1. ordered W₀.₇₅Mo₀.₂₅O₃ (space group Amm2), uniaxially strained by -3% along [100], zero transverse strain: HSE06@PBE theoretical energy band gap 2.0 eV
2. InS (space group Pnnm), (100) in-plane biaxial strain of +1.2%: PBE maximum distance from S to its first-shell neighbors 2.587 Å, out-of-plane strain normal to (100) -2.559 %
3. Pt₃Cu (space group Pmmm), P = 5 GPa: PBE lowest ω_opt(Γ) (< 0 if imaginary) 68.92 cm^-1
4. ordered WS₀.₇₅Se₁.₂₅ (space group Cm), ε_[010] = +1.5%, uniaxial: PBE+D3(BJ) maximum distance from Se to its first-shell neighbors 2.541 Å, average Poisson strain -0.262 %